GeSi₈C₃ (No. 25) / DFT (r2SCAN) / lattice parameter along the a axis: 3.440 Å / lattice constant b: 10.61 Å / lattice parameter c: 4.969 Å
ordered GaTe₀.₅Se₀.₅ (No. 186), under +0.8% of biaxial strain in the (0001) plane / rev-vdW-DF2 / lattice parameter along the a axis: 3.987 Å / lattice parameter c: 16.37 Å